First-principles data

EAM (force field) predicts that tetragonal Co5Ni3 (I-4m2, tetragonal) has a GH of 70.24 GPa, an E_Hill of 186.3 GPa, a c11 of 226.7 GPa, a c12 of 154.6 GPa, a c13 of 154.7 GPa and a c33 of 227.0 GPa.